formula & symmetry & system & theory & hole mass (harmonic mean over directions) [m_e] \\
\hline
C14H10Br2 & P21/c, monoclinic & under 0.5 GPa & rVV10 & 4.338 \\